Q: What does optB88-vdW//rev-vdW-DF2 give for the surface reaction cyclo[CCH(O)CH2CH2CCHCH2CH2](ads) → cyclo[CCH(O)CH2CH2CCHCHCH2](ads) + H(ads) on Rh(100) (remark: the same calculation in rev-vdW-DF2 missed its lab check; the path may rise further; only an estimate, as no saddle converged)?
A: The barrier height from the adsorbed reactant to the transition state is 0.31 eV.

Q: What does rev-vdW-DF2 give for the reaction Ru(CH3)Cp(CO)2* → Ru(CH3)Cp(CO)* + CO* on Ru(0001) precovered with 6.3 CH3 per nm² (1.59 nm² surface supercell) (remark: this method missed its lab check on clean surfaces' barriers; the layer rearranges into a higher form than its reference, and a lower one may exist; the search may have missed a lower arrangement of the layer)?
A: The barrier height from the adsorbed reactant to the transition state is 0.32 eV and the difference in gas-referenced transition-state energy between the covered and clean surfaces (covered − clean) is 1.73 eV.